Calculated properties

r²SCAN gives ordered In0.25Al0.75As0.5Sb0.5(11-20) surface (space group P3m1, #156) (6.4 Å thick layer) a theoretical band gap of 0.90 eV.
r2SCAN+SOC gives CuNiO2 (space group C2/m) (remark: doubtful) a theoretical band gap of 0.27 eV. Experimentally, CuNiO2 (phase not stated) has a band gap of 2.4 eV (sol-gel film, grain size 115 nm).
HSE06 predicts that Au8Zn2Sn(110) surface (space group C2/m, #12) (7.7 Å thick layer) has a theoretical band gap of 0.00 eV.
HSE06 gives arsenopyrite-type FeAsSe a theoretical band gap of 1.28 eV. As measured, FeAsSe (P21/c) has a band gap of 0.6 eV (arsenopyrite type, ceramic, thermal gap, from data at 600-900 K, resistivity versus temperature).
HSE06 gives AgIn5(110) surface (space group P4/mmm, #123) (9.2 Å thick layer) a theoretical band gap of 0.00 eV.
vdW-DF predicts that a (001) film of CoNi (film thickness ca. 8 Å, Miller–Bravais indices {10-11} in the hexagonal parent, Fe substitution at the outermost Co positions) has a theoretical band gap of 0.00 eV.
OFR2 predicts that ordered Cd0.6Hg0.4Se0.4Te0.6 (space group Cm, #8) (remark: doubtful: the gap is so narrow that the bands may be crossed or inverted) has a theoretical band gap of 0.07 eV.
PBEsol+D3(BJ) predicts that In5GaSb6 (space group C2, #5) has a theoretical band gap of 0.00 eV.
HSE12 predicts that the (010) surface of BaI4 (space group P-1) (15.7 Å film) has a theoretical band gap of 2.56 eV.
HSE06 gives PdAu4Al(010) surface (space group Amm2, #38) (8.0 Å thick layer) a theoretical band gap of 0.00 eV.
HSE06 gives a (010) film of Au4AgSn (around 13 Å in thickness, indices relative to the ordered structure's axes, outermost Au exchanged for Pd) a theoretical band gap of 0.00 eV.
HSE06 gives ordered ZnSe0.2Te0.8 (space group Cm, #8) a theoretical band gap of 2.12 eV.
HSE06 gives L21 TiPd2Al(110) surface (10.9 Å thick layer) a theoretical band gap of 0.00 eV.
HSE12+SOC predicts that a sheet of TaWS3Se (space group Pm, #6) (2 ML) has a theoretical band gap of 0.00 eV.
rVV10 predicts that a (10-10) film of Sc3RuPt2 (approx. thickness: 12 Å, orientation: {211} (parent cubic basis), substitution: Cu for outermost Pt) has a theoretical band gap of 0.00 eV.
HSE06+D3 gives As2Se3 (space group P-3m1) a theoretical band gap of 0.93 eV. As measured, As2Se3 (amorphous) has an optical gap of 1.76 eV (Tauc plot).
LDA gives MgMn2O8 (space group P-3m1) a theoretical band gap of 1.54 eV.
TPSS gives cesium hexachlorotantalate (space group C2/m, #12) a theoretical band gap of 3.04 eV.
HISS predicts that the (11-20) surface of KInSbH (space group R3m) (13.6 Å film) has a theoretical band gap of 1.86 eV.
HSE06 predicts that La2Fe2O3S2(100) surface (space group I4/mmm, #139) (5.9 Å thick layer) (remark: doubtful) has a theoretical band gap of 0.54 eV.
HSEsol gives Y3Bi2S(11-20) surface (space group P-3m1, #164) (8.4 Å thick layer) a theoretical band gap of 0.00 eV.
AM05 gives beta-RbCrCl3(100) surface (18.0 Å thick layer) (remark: not the ground state) a theoretical band gap of 0.20 eV.
HSE06 predicts that Mo2Rh2Pt5(100) surface (space group C2/m, #12) (16.5 Å thick layer) has a theoretical band gap of 0.00 eV.
PBEsol gives TiNb2Ga2 (space group P4/mbm, #127) a theoretical band gap of 0.00 eV.